{"formula": "rhombohedral NiCdO₂", "sg": "R3̄m", "xc": "PBE+U", "average electron effective mass [m₀]": 0.18}
{"formula": "trigonal Al₃YB₂N₆", "sg": "P3m1", "xc": "PET-MAD-S 1.6 (machine-learned potential)", "mean atomic volume [Å^3/atom]": 10.1}
{"formula": "trigonal Al₂NP", "sg": "P3̄m1", "xc": "rev-vdW-DF2", "density of states within about 0.2 eV of the Fermi energy [states/eV per atom]": 0.300, "average vF [10⁵ m/s]": 9.685}
{"formula": "KTiH3", "sg": "Pm-3m", "case": "on the lattice of KVH3", "xc": "r2SCAN", "remark": "doubtful", "density of states within about 0.4 eV of the Fermi energy [states/eV per atom]": 0.703}